Computed values

## clean CoSi2(111) with the surface stacking sequence Si/Co/Si, surface Co atom (bonded to 7 Si, and to C of the adsorbate; 0.3 Å below the adsorbate-free surface's top heavy atom) beside reacted COS (split into CO (on Co) and S (on Co and Si)), coverage 0.91 per nm²
RPBE ΔSCF on r2SCAN+rVV10 geometries results
remark: its lab check passed, but had no case like this; other products may be lower
Co 2p3/2 CLS relative to the substrate component: 0.53 eV

## bare Co(0001), surface Co atom (bonded to 9 Co, and to N of the adsorbate; 0.2 Å above the adsorbate-free surface's top heavy atom; one of 2 alike) beside the adsorbed product of the step SiMe3* → SiMe2* + Me* (earlier: SiMe3(NMe2) dissociates at its bond to NMe2), coverage 1.19 per nm²
r2SCAN ΔSCF on r2SCAN+rVV10 geometries results
remark: its lab check passed, but had no case like this; the product may have lower forms; about the mean of a spin-split line
Co 2p3/2 CLS relative to the substrate component: -0.03 eV
initial-state contribution to the substrate-referenced cobalt 2p3/2 binding-energy shift: -0.05 eV
relaxation contribution to the Co 2p3/2 chemical shift with respect to the substrate peak: 0.02 eV